[rev-vdW-DF2] vacancy of Pt beside an adatom of H in free-standing monolayer 1T-PtSe2 (remark: depends on the cell's size; the same atoms are lower as another defect; not checked against measurements): formation energy when neutral (from H2 gas and fcc Pt) = 2.86 eV
[rev-vdW-DF2] substitutional S on the Te site in freestanding GaTe monolayer (remark: a lower bound, as the guest's own compounds aren't counted; not checked against measurements): uncharged-defect formation energy (Ga-rich, μ_S from bulk α-S) = -1.11 eV, uncharged-defect formation energy (Te-rich, μ_S from bulk α-S) = -0.53 eV
[r2SCAN+rVV10] two C atoms substituting for neighbouring S atoms in the same atomic plane of free-standing monolayer 2H-WS₂ (remark: a lower bound, as the guest's own compounds aren't counted; not checked against measurements): ΔHf of the neutral defect, W-rich, C referenced to graphite = 5.02 eV, ΔHf of the neutral defect, S-rich, C referenced to graphite = 7.57 eV
[hybrid DFT (HSE06)] P substituting for S in an isolated 2H-MoS₂ monolayer biaxially compressed by 2% (remark: not checked against measurements): formation energy when neutral (from black P and α-S) = 2.22 eV
[rev-vdW-DF2] substitutional Nb on the In site in freestanding InSe monolayer (remark: not checked against measurements): E_f(q=0) relative to bcc Nb and solid In = 1.82 eV
[rev-vdW-DF2] Mo substituting for N in free-standing single-layer h-BN (remark: depends on the cell's size; a lower bound, as the guest's own compounds aren't counted; not checked against measurements): formation energy at q = 0 under boron-rich conditions with body-centered cubic molybdenum as the Mo source = 7.73 eV, formation energy at q = 0 under nitrogen-rich conditions with body-centered cubic molybdenum as the Mo source = 10.28 eV
[rev-vdW-DF2] vanadium on Zr's site in free-standing monolayer ZrNCl (β) (remark: not checked against measurements): formation energy when neutral (from bcc V and hcp Zr) = 3.35 eV
[r2SCAN+rVV10] single As atom adsorbed on a suspended 2H-WSe₂ monolayer (remark: the same atoms are lower as another defect; not checked against measurements): E^f[X^0] with μ_As fixed at bulk elemental As = 2.86 eV
[hybrid DFT (HSE06)] an adatom of In on free-standing monolayer 1T-SnSe2 (remark: depends on the cell's size; not checked against measurements): E^f[X^0] with μ_In fixed at bulk elemental In = 0.06 eV
[hybrid DFT (HSE06)] substitutional Nb on the Pd site in a freestanding pentagonal PdSe₂ monolayer (remark: a hybrid suits the metal reservoir poorly; not checked against measurements): formation energy when neutral (from bcc Nb and fcc Pd) = 0.86 eV
[r2SCAN+rVV10] an adatom of Pt on free-standing monolayer GaS (remark: not checked against measurements): ΔHf(q = 0) vs fcc Pt = 2.43 eV
[rev-vdW-DF2] an adatom of Zr on free-standing monolayer 2H-MoTe2 (remark: the same atoms are lower as another defect; not checked against measurements): formation energy of the neutral defect relative to hcp Zr = 4.09 eV